Simulation summary

We ran r²SCAN on MgHfPt2SbAs in #43 and found that its average nearest-neighbor distance around As (CN = 10) is 2.936 Å.
We ran GGA-PBEsol on Li6Ce2Bi3As in #8 and found that its average nearest-neighbor distance around As (CN = 10) is 2.969 Å and its average nearest-neighbor distance around Bi (CN = 10) is 3.037 Å.